Computed values

crystal, case, method, remark, result
"Ga(OH)2(H2O)–AsH2 + H3O⁺(aq) (Ga–As acid hydrolysis, GaAs cluster model)", "1 M etchant, +3 explicit H2O, hydrolytic cleavage", PBE0-D3(BJ)/SMD//B3LYP-D4, this method missed its lab check; includes the metal's uptake of water; the metal may hold too few waters, "free energy of the pre-reaction complex with respect to the isolated reactants at 25 °C -17.0 kJ/mol; TS1 Gibbs energy minus the sum of the isolated reactant Gibbs energies (H transfer, T = 25 °C) 45.4 kJ/mol; ΔG(separated reactants → intermediate) at 25 °C (bond intact, no new groups on the metal other than aqua ligands) 7.0 kJ/mol; ΔG of the product complex vs. separated reactants (25 °C) 3.9 kJ/mol"
aqueous cleavage of the Al-F bond of [AlF(H2O)4-F]⁺ by F⁻, "3 additional explicit water molecules, 1 M etchant, pathway in which the metal first binds the incoming group", ωB97M-V/C-PCM//B3LYP-D4, this method missed its lab check, "free energy of the pre-reaction complex with respect to the isolated reactants at 25 °C -32.2 kJ/mol; activation free energy from the separated reactants to the first transition state (Al–F bond formation) at 25 °C 9.6 kJ/mol; free energy at 25 °C of the intermediate with the bond unbroken and a new non-aqua ligand on the metal centre, relative to the isolated reactants -61.0 kJ/mol; Gibbs free energy of TS2 (Al–F bond cleavage) relative to the separated reactants at 25 °C 9.9 kJ/mol; ΔG of the product complex vs. separated reactants (25 °C) -34.3 kJ/mol"
"aqueous SiF3-CH2SiH3 + HF2⁻ reaction (Si-C bond broken, SiC or SiCO cluster model)", "3 additional explicit water molecules, 1 M etchant, associative mechanism", ωB97M-V/C-PCM//B3LYP-D4, this method missed its lab check, "free energy of the pre-reaction complex with respect to the isolated reactants at 25 °C 31.1 kJ/mol; activation free energy from the separated reactants to the first transition state (Si–F bond formation) at 25 °C 34.0 kJ/mol; ΔG(INT1, adduct) at 25 °C relative to separated reactants 4.7 kJ/mol; free energy of the second transition state (Si–F bond formation and hydrogen transfer) with respect to the isolated reactants at 25 °C 30.3 kJ/mol; free energy of intermediate 2 (an adduct) with respect to the isolated reactants at 25 °C 30.3 kJ/mol; Gibbs energy of the third transition state relative to the separated reactants (Si-C breaks and 3 H transfers, 25 °C) 112.0 kJ/mol"
the aqueous oxidation of the Ge-H bond of Ge(SiH3)2(OH)-H (a cluster model of SiGe) by H2O2, "3 further explicit waters, etchant at 1 mol/L, one-step oxidation", ωB97M-V/C-PCM//B3LYP-D4, this method missed its lab check, free energy of the pre-reaction complex with respect to the isolated reactants at 25 °C 18.8 kJ/mol; ΔG of the product complex vs. separated reactants (25 °C) -363.8 kJ/mol